PET-OMat-S (machine-learned potential) run on Zn6S3SeTe2 (P3m1) finished: stiffness matrix element C44 = 22.71 GPa
MACE-MPA-0 (machine-learned potential) run on In4Ni3Pt (R3) finished: stiffness matrix element C44 = 32.70 GPa, Voigt-Reuss-Hill Poisson ratio ν_VRH = 0.383, speed of sound (longitudinal, polycrystalline) = 3.689 km s⁻¹, transverse sound velocity vt of the polycrystalline aggregate = 1.606 km s⁻¹, Debye characteristic temperature from elastic data = 211.1 K
PET-OMAD-S (machine-learned potential) run on VZrN2 (R-3m) finished: stiffness matrix element C44 = 181.8 GPa, Voigt-Reuss-Hill Poisson ratio ν_VRH = 0.292, speed of sound (longitudinal, polycrystalline) = 7.966 km s⁻¹, transverse sound velocity vt of the polycrystalline aggregate = 4.321 km s⁻¹, Debye characteristic temperature from elastic data = 664.6 K
PET-OMAD-S (machine-learned potential) run on Ga5InAs6 (P3m1) finished: stiffness matrix element C44 = 28.39 GPa